First-principles data

Calculations on PbSnSe3 in P4/mbm with r²SCAN yield a calculated E_gap of 0.0 eV. With r²SCAN, we obtain for TiWO5 in Pmc2_1 (remark: doubtful: it includes the strain energy of another functional's geometry) a formation energy per atom of -2.5 eV per atom. With r²SCAN, we obtain for TaMo3Ni2Co2 in Fmm2 a V/N of 13 Å³/atom. With SevenNet-0 (machine-learned potential), we obtain for La4Ni8AgPdSb6 in I-42m a frequency of the lowest Γ-point optical mode (negative values denote imaginary frequencies) of -28.07 1/cm.